DFT results

Formula	Symmetry	Case	experiment	Functional	Remark	Surface energy γ [J/m²]
AuIn4	Ccce, No. 68	(110) surface plane, film thickness 8.6 Å	-	PBEsol	doubtful: it includes the strain energy of another functional's geometry	0.67
CsCdBr3	P6_3/mmc, No. 194	(10-10) surface plane, film thickness 13.7 Å	-	revPBE	doubtful: it includes the strain energy of another functional's geometry	0.06
Au	Fm-3m	(110) surface, 22.9 Å film	Au (Fm-3m): mean surface energy = 1.35 J/m² (solid-vapor)	PET-OMAD-S (machine-learned potential)	-	1.22
TaSiC2	R3m, No. 160	(11-20) surface plane, film thickness 6.4 Å	-	PBEsol	-	2.06